Computed values

## ordered CaS0.25Se0.75 in Cmmm, -3.6% biaxial strain in the (001) plane
r2SCAN results
longest distance from Ca to its first shell of neighbours: 2.950 Å
strain normal to the (001) plane: 2.318 %